We ran r2SCAN+rVV10 on a surface Mo atom (bonded to H, O and 10 Mo, and to S of the adsorbate; 1.1 Å below the adsorbate-free surface's top heavy atom) beside reacted H2S (split into SH (on Mo) and H (on Mo)) on O-covered Mo(110) (0.50 ML, threefold sites, 2×1) (surface concentration Γ = 0.89 nm⁻²) (remark: other products may be lower) and found that its Mo–H bond length is 1.86 angstrom, its Mo–O bond length is 2.11 angstrom, its shortest Mo-Mo bond distance is 2.65 angstrom, its Mo-Mo bond length (max) is 3.24 angstrom and its Mo–S bond length to the adsorbate is 2.50 angstrom.